{"compound": "HgTi(BO3)2", "space_group": "R-3", "method": "r²SCAN+D4", "density [g/cm³]": 5.87, "energy above competing phases [meV/atom]": 12}
{"compound": "SnAuLi", "space_group": "Pnma", "method": "DFT-r2SCAN", "density [g/cm³]": 9.31, "energy above competing phases [meV/atom]": 107, "cohesive energy [eV/atom]": 3.07, "states at Fermi level [per eV per atom]": 0.31}
{"compound": "In2CdPd2", "space_group": "P-3m1", "method": "DFT-PBEsol", "density [g/cm³]": 9.49, "states at Fermi level [per eV per atom]": 0.37}
{"compound": "IrNaP2O7", "space_group": "P-31c", "method": "DFT-r2SCAN", "density [g/cm³]": 4.71, "energy above competing phases [meV/atom]": 56, "cohesive energy [eV/atom]": 5.11}
{"compound": "ZrSeO3F2", "space_group": "Pnma", "method": "DFT-r2SCAN", "density [g/cm³]": 4.27, "energy above competing phases [meV/atom]": 3, "cohesive energy [eV/atom]": 5.23}
{"compound": "V3CP", "space_group": "Cmcm", "method": "DFT-r2SCAN", "density [g/cm³]": 5.81, "energy above competing phases [meV/atom]": 11, "cohesive energy [eV/atom]": 5.80, "states at Fermi level [per eV per atom]": 0.69}
{"compound": "SnCdPt", "space_group": "F-43m", "method": "r²SCAN+rVV10", "density [g/cm³]": 11.03, "energy above competing phases [meV/atom]": 7, "cohesive energy [eV/atom]": 4.08, "states at Fermi level [per eV per atom]": 0.38}
{"compound": "GaLiS2", "space_group": "I-42d", "method": "DFT-PBEsol", "density [g/cm³]": 2.97, "experimental value": "GaLiS2 (Pna21): density 2.94 g/cm³ (calculated X-ray density)"}
{"compound": "NbO2Cl", "space_group": "Ama2", "method": "r²SCAN+rVV10", "density [g/cm³]": 3.66, "energy above competing phases [meV/atom]": 24, "cohesive energy [eV/atom]": 5.96}
{"compound": "Li4Pd7Ge6", "space_group": "Im-3m", "method": "DFT-r2SCAN", "density [g/cm³]": 7.56, "energy above competing phases [meV/atom]": 9, "cohesive energy [eV/atom]": 3.94, "states at Fermi level [per eV per atom]": 0.36}
{"compound": "Al4V2MgSi", "space_group": "Pmm2", "method": "DFT-PBE", "density [g/cm³]": 3.68, "energy above competing phases [meV/atom]": 122, "cohesive energy [eV/atom]": 4.00, "states at Fermi level [per eV per atom]": 0.21}
{"compound": "Ag2PtBr6", "space_group": "P-31m", "method": "r²SCAN+rVV10", "density [g/cm³]": 6.46, "energy above competing phases [meV/atom]": 56, "cohesive energy [eV/atom]": 2.73}
{"compound": "Au4Ca2Ba", "space_group": "Immm", "method": "DFT-PBE", "density [g/cm³]": 8.73, "energy above competing phases [meV/atom]": -1, "cohesive energy [eV/atom]": 3.34, "states at Fermi level [per eV per atom]": 0.41}
{"compound": "V2Hf", "space_group": "I41/amd", "system": "spin polarisation off", "method": "DFT-r2SCAN", "density [g/cm³]": 9.59, "cohesive energy [eV/atom]": 5.17, "states at Fermi level [per eV per atom]": 2.236, "experimental value": "V2Hf (Laves C15, Fd-3m): density 9.3 g/cm³"}
{"compound": "Zn3LaP3", "space_group": "P63/mmc", "method": "r²SCAN+rVV10", "density [g/cm³]": 5.02, "energy above competing phases [meV/atom]": 14, "cohesive energy [eV/atom]": 3.59}
{"compound": "FeCuLi2F6", "space_group": "P1", "method": "r²SCAN+U", "density [g/cm³]": 3.90, "energy above competing phases [meV/atom]": 38}
{"compound": "BeLuKS3", "space_group": "Cmcm", "method": "r²SCAN+rVV10", "density [g/cm³]": 4.00, "energy above competing phases [meV/atom]": 50, "cohesive energy [eV/atom]": 4.90}
{"compound": "NaAsTe2", "space_group": "Pc", "method": "r²SCAN+rVV10", "density [g/cm³]": 4.86, "cohesive energy [eV/atom]": 2.71}
{"compound": "InSbF6", "space_group": "R-3", "method": "DFT-r2SCAN", "density [g/cm³]": 4.42, "energy above competing phases [meV/atom]": 93, "cohesive energy [eV/atom]": 3.83}
{"compound": "Ti2Ba3O7", "space_group": "I4/mmm", "method": "DFT-r2SCAN", "density [g/cm³]": 6.01, "energy above competing phases [meV/atom]": 7, "cohesive energy [eV/atom]": 6.28}
{"compound": "Mg2LaP2", "space_group": "P-3m1", "method": "DFT-PBE", "density [g/cm³]": 3.70, "energy above competing phases [meV/atom]": -25, "cohesive energy [eV/atom]": 3.85, "states at Fermi level [per eV per atom]": 0.35}
{"compound": "ordered Rb0.5Li0.5Cl", "space_group": "P3121", "method": "DFT-r2SCAN", "density [g/cm³]": 2.30, "energy above competing phases [meV/atom]": 10, "cohesive energy [eV/atom]": 3.38}
{"compound": "SrHgO2", "space_group": "R-3m", "method": "r²SCAN+rVV10", "density [g/cm³]": 6.69, "energy above competing phases [meV/atom]": -131, "cohesive energy [eV/atom]": 3.97}
{"compound": "Na4AgAuBi2", "space_group": "P-6m2", "method": "r²SCAN+rVV10", "density [g/cm³]": 6.45, "energy above competing phases [meV/atom]": 42, "cohesive energy [eV/atom]": 2.41, "states at Fermi level [per eV per atom]": 0.03}
{"compound": "Pb2GeBr6", "space_group": "P31m", "method": "r²SCAN+rVV10", "density [g/cm³]": 5.73, "energy above competing phases [meV/atom]": 28, "cohesive energy [eV/atom]": 2.97}
{"compound": "Li6B2H", "space_group": "P-6m2", "method": "DFT-r2SCAN", "density [g/cm³]": 0.84, "energy above competing phases [meV/atom]": 74, "cohesive energy [eV/atom]": 2.83, "states at Fermi level [per eV per atom]": 0.22}
{"compound": "KGeBrCl2", "space_group": "P21/m", "method": "r²SCAN+rVV10", "density [g/cm³]": 3.03, "energy above competing phases [meV/atom]": -7, "cohesive energy [eV/atom]": 3.24}
{"compound": "MoTaAs2", "space_group": "P-6m2", "method": "DFT-r2SCAN", "density [g/cm³]": 10.58, "energy above competing phases [meV/atom]": 66, "cohesive energy [eV/atom]": 5.24, "states at Fermi level [per eV per atom]": 0.54}
{"compound": "ThNd2C3", "space_group": "P-3m1", "method": "DFT-r2SCAN", "density [g/cm³]": 8.11, "energy above competing phases [meV/atom]": 293, "states at Fermi level [per eV per atom]": 0.80}
{"compound": "CoTiGe", "space_group": "P-62m", "method": "DFT-r2SCAN", "density [g/cm³]": 7.27, "energy above competing phases [meV/atom]": -16, "cohesive energy [eV/atom]": 5.00, "states at Fermi level [per eV per atom]": 0.29}
{"compound": "Mg2LaAs2", "space_group": "P-3m1", "method": "DFT-r2SCAN", "density [g/cm³]": 4.65, "energy above competing phases [meV/atom]": 10, "cohesive energy [eV/atom]": 3.74, "states at Fermi level [per eV per atom]": 0.35}
{"compound": "BaCO3", "space_group": "P63mc", "method": "DFT-r2SCAN", "density [g/cm³]": 4.33, "cohesive energy [eV/atom]": 6.07, "experimental value": "BaCO3 (Pnma): density 4.308 g/cm³"}